Computed values

Q: What does r2SCAN+rVV10 give for orthorhombic TlAgCu2Br4 (space group I222, no. 23)?
A: The nearest neighbours (Cu–Br) is 2.27 Å, the nearest neighbours (Ag–Br) is 2.72 Å and the nearest neighbours (Tl–Br) is 3.36 Å.

Task: estimate the r2SCAN+U result for triclinic V4O7F5 (space group P1, no. 1).
Answer: largest spin moment within a sphere 0.69 μB

Q: What does DFT-HSE06 give for monoclinic C7H3ClN4 (space group P21/c, no. 14)?
A: The calculated band gap is 2.72 eV.

Q: What does DFT-r2SCAN give for rhombohedral K2TaTe3O12 (space group R-3m, no. 166)?
A: The states at the Fermi level is 0.15 per eV per atom.